Calculated properties

[r2SCAN, against HSE06's band edges] Zn2SiO4 (I-42d), interstitial N: defect's donor level, below the conduction-band bottom = 2.76 eV, defect's acceptor level, above the valence-band top = 3.45 eV, defect's deepest level, from the nearer band edge = 1.98 eV
[r2SCAN, against HSE06's band edges] Sr2Cu2ZnO2S2 (I4/mmm), O vacancy: defect's donor level, below the conduction-band bottom = 0.60 eV, defect's deepest level, from the nearer band edge = 0.74 eV
[r2SCAN, against HSE06's band edges] gallium niobate (C2/m), Fe replacing Ga: defect's donor level, below the conduction-band bottom = 3.42 eV, defect's acceptor level, above the valence-band top = 3.94 eV, defect's deepest level, from the nearer band edge = 1.70 eV
[r2SCAN+rVV10, against HSE06's band edges] Ag2SnTe2S (Cmc21), Ni at an interstitial site: defect's donor level, below the conduction-band bottom = 0.19 eV, defect's deepest level, from the nearer band edge = 0.19 eV
[r2SCAN, against HSE06's band edges] calcium gallate (P21/c), Pt replacing Ga: defect's donor level, below the conduction-band bottom = 2.27 eV, defect's acceptor level, above the valence-band top = 3.33 eV, defect's deepest level, from the nearer band edge = 2.27 eV
[r2SCAN, against HSE06's band edges] ordered Hf0.25Ti0.75O2 (P2/c), Pt replacing Ti: defect's donor level, below the conduction-band bottom = 3.20 eV, defect's acceptor level, above the valence-band top = 3.20 eV, defect's deepest level, from the nearer band edge = 1.24 eV
[a hydrogen-like model (on r2SCAN's band mass)] ordered Sn0.75Ge0.25O2 (Immm), Li at an interstitial site (remark: a hydrogen-like estimate): defect's donor level, below the conduction-band bottom = 0.02 eV, defect's deepest level, from the nearer band edge = 0.02 eV
[a hydrogen-like model (on r2SCAN's band mass)] K2Zn2O3 (P21/c), Cu at an interstitial site (remark: a hydrogen-like estimate): defect's donor level, below the conduction-band bottom = 0.04 eV
[r2SCAN, against HSE06's band edges] pyrochlore scandium disilicate (Fd-3m), Ar at an interstitial site: defect's donor level, below the conduction-band bottom = 3.98 eV, defect's deepest level, from the nearer band edge = 1.69 eV
[a hydrogen-like model (on r2SCAN's band mass)] wurtzite ZnO (P63mc), interstitial K (remark: a hydrogen-like estimate): defect's donor level, below the conduction-band bottom = 0.03 eV, defect's deepest level, from the nearer band edge = 0.03 eV
[r2SCAN, against HSE06's band edges] Ag2BeSiS4 (I-4), Ni at an interstitial site: defect's donor level, below the conduction-band bottom = 2.17 eV, defect's deepest level, from the nearer band edge = 1.22 eV
[r2SCAN, against HSE06's band edges] InS (Pnnm), Cr on In's site: defect's donor level, below the conduction-band bottom = 1.78 eV, defect's acceptor level, above the valence-band top = 1.31 eV, defect's deepest level, from the nearer band edge = 0.89 eV
[a hydrogen-like model (on r2SCAN's band mass)] tantalum(V) nitride (Cmcm), Mg at an interstitial site (remark: a hydrogen-like estimate): defect's donor level, below the conduction-band bottom = 0.00 eV, defect's deepest level, from the nearer band edge = 0.01 eV
[r2SCAN, against HSE06's band edges] 3C-silicon carbide (F-43m), Fe at an interstitial site: defect's donor level, below the conduction-band bottom = 0.77 eV, defect's deepest level, from the nearer band edge = 0.82 eV
[a hydrogen-like model (on r2SCAN+rVV10's band mass)] Ta2W2O11 (R-3m), Na at an interstitial site (remark: a hydrogen-like estimate): defect's donor level, below the conduction-band bottom = 0.02 eV, defect's deepest level, from the nearer band edge = 0.02 eV
[r2SCAN, against HSE06's band edges] Cu2GaAlS4 (I-4), Na at an interstitial site: defect's donor level, below the conduction-band bottom = 0.61 eV, defect's acceptor level, above the valence-band top = 2.01 eV, defect's deepest level, from the nearer band edge = 0.61 eV
[r2SCAN+rVV10, against HSE06's band edges] tetraarsenic triselenide (Pnma), P replacing Se: defect's donor level, below the conduction-band bottom = 1.84 eV, defect's acceptor level, above the valence-band top = 0.97 eV, defect's deepest level, from the nearer band edge = 0.97 eV
[r2SCAN, against HSE06's band edges] BaSn3O4 (P-62c), Pd at an interstitial site: defect's donor level, below the conduction-band bottom = 1.94 eV, defect's acceptor level, above the valence-band top = 2.24 eV, defect's deepest level, from the nearer band edge = 0.62 eV
[r2SCAN, against HSE06's band edges] ordered Mg0.25Zn0.75S (P-43m), P replacing S: defect's donor level, below the conduction-band bottom = 3.06 eV, defect's acceptor level, above the valence-band top = 1.33 eV, defect's deepest level, from the nearer band edge = 1.33 eV
[r2SCAN+rVV10, against HSE06's band edges] InSiTe3 (P-31m), F at an interstitial site: defect's donor level, below the conduction-band bottom = 0.60 eV, defect's acceptor level, above the valence-band top = 0.36 eV, defect's deepest level, from the nearer band edge = 0.36 eV
[r2SCAN, against HSE06's band edges] Y3Si6N11 (P4bm), Fe at an interstitial site: defect's donor level, below the conduction-band bottom = 0.75 eV, defect's acceptor level, above the valence-band top = 3.79 eV, defect's deepest level, from the nearer band edge = 1.91 eV
[a hydrogen-like model (on r2SCAN's band mass)] MgSiAsP (I212121), interstitial Cu (remark: a hydrogen-like estimate): defect's donor level, below the conduction-band bottom = 0.04 eV, defect's deepest level, from the nearer band edge = 0.04 eV
[r2SCAN, against HSE06's band edges] calcium zinc oxysulfide (P63mc), Bi replacing S: defect's donor level, below the conduction-band bottom = 2.67 eV, defect's acceptor level, above the valence-band top = 1.84 eV, defect's deepest level, from the nearer band edge = 1.84 eV, peak of the defect's emission = 1.57 eV, defect's classical barrier to capture = 0.98 eV
[r2SCAN, against HSE06's band edges] cubic barium zirconate (Pm-3m), Cl at an interstitial site: defect's donor level, below the conduction-band bottom = 2.89 eV, defect's acceptor level, above the valence-band top = 1.80 eV, defect's deepest level, from the nearer band edge = 1.80 eV
[r2SCAN, against HSE06's band edges] Cu2GeTeS2 (Imm2), Fe replacing Cu: defect's donor level, below the conduction-band bottom = 0.53 eV, defect's deepest level, from the nearer band edge = 0.48 eV, peak of the defect's emission = 0.40 eV, defect's classical barrier to capture = 0.33 eV
[r2SCAN, against HSE06's band edges] Ba3Sc4O9 (R-3m), Cl at an interstitial site: defect's donor level, below the conduction-band bottom = 3.91 eV, defect's acceptor level, above the valence-band top = 1.81 eV, defect's deepest level, from the nearer band edge = 1.81 eV
[r2SCAN, against HSE06's band edges] ordered Sc0.25Al0.75N (Cm), S at an interstitial site: defect's donor level, below the conduction-band bottom = 3.50 eV, defect's acceptor level, above the valence-band top = 4.31 eV, defect's deepest level, from the nearer band edge = 1.52 eV
[a hydrogen-like model (on r2SCAN's band mass)] YSc2N3 (P-3m1), C at an interstitial site (remark: a hydrogen-like estimate): defect's donor level, below the conduction-band bottom = 0.00 eV
[r2SCAN, against HSE06's band edges] Zn2TiO4 (Imma), F on O's site: defect's donor level, below the conduction-band bottom = 0.36 eV, defect's deepest level, from the nearer band edge = 0.36 eV
[r2SCAN+rVV10, against HSE06's band edges] Ag2GeSe2S (Cmc21), Mg at an interstitial site: defect's donor level, below the conduction-band bottom = 0.53 eV, defect's deepest level, from the nearer band edge = 0.53 eV
[r2SCAN, against HSE06's band edges] alumotantite (aluminum tantalate), Fe at an interstitial site: defect's donor level, below the conduction-band bottom = 1.09 eV, defect's deepest level, from the nearer band edge = 2.20 eV
[r2SCAN, against HSE06's band edges] alpha-quartz silica, Na at an interstitial site: defect's donor level, below the conduction-band bottom = 1.25 eV, defect's deepest level, from the nearer band edge = 1.25 eV